NaB6C6N12H30I in R-3 / r2SCAN+rVV10 / electron effective mass 1.50 m_0
CsKGeSe₃ in C2/m, #12 / r2SCAN+rVV10 / electron effective mass 1.00 m_0
rubidium silver yttrium chloride (RbAgYCl₆) in C2, #5 / r2SCAN+rVV10 / electron effective mass 20.00 m_0
Ba-Bi compound Ba₃Bi₂ in P-3m1, #164 / r2SCAN+rVV10 / electron effective mass 0.40 m_0